Simulation summary

Tl$_{3}$BSe$_{3}$ (P2$_{1}$/m), F dopant on a Se site (FSe), crystallographic site 4f, (x, y, z) = (0.25, 0.58, 0.17) by r2SCAN+rVV10 with HSE06 band edges => transition level above valence band (+1/0) 1.23 eV, transition level below conduction band (+1/0) 0.01 eV
ZrSi$_{2}$O$_{6}$ (C2/c), Zr-on-Si antisite defect (ZrSi) by r2SCAN with HSE06 band edges => transition level above valence band (+1/0) 1.20 eV, transition level below conduction band (+1/0) 5.59 eV, transition level above valence band (0/-1) 6.17 eV, transition level below conduction band (0/-1) 0.61 eV